DFT results

Ba$_{3}$MgN (space group #221); GGA-PBEsol; lowest optical phonon at the zone centre (negative if imaginary): -200.9 cm⁻¹
Be2Zn3Se5 (space group R3m); DD-r2SCANH; calculated smallest direct gap: 3.479 eV
wurtzite boron nitride, +2.4% axial strain in the [11$\bar{2}$0] direction; PET-MAD-S 1.6 (machine-learned potential); energy relative to the unstrained cell: 9.029 meV/atom; uniaxial stress, positive in tension: 19.89 GPa
Ni5Al3 (space group Cmmm), +1% biaxial strain in the (100) plane; r2SCAN+rVV10; calculated band gap: 0.0 eV
In2PAs (space group P3m1), +2.4% biaxial strain in the (0001) plane, other dimensions held; OFR2 (remark: doubtful: the gap is so narrow that the bands may be crossed or inverted); calculated band gap: 0.1 eV
calcium magnesium silicide (space group #216); GGA-PBEsol (remark: doubtful); mean electronic relative permittivity: 13.12; mean lattice thermal conductivity at 300 K: 6.269 W/(m K); mean lattice thermal conductivity at 300 K with a single isotope of each element: 6.411 W/(m K); long-wavelength refractive index (mean over directions): 3.623
Zn$_{3}$CdS$_{4}$ (space group #221); r2SCAN+D4; volume: 17 Å³ per atom
K<sub>2</sub>PRb (space group Fm-3m); r²SCAN (remark: doubtful); hole mass (harmonic mean over directions): 1.164 m_e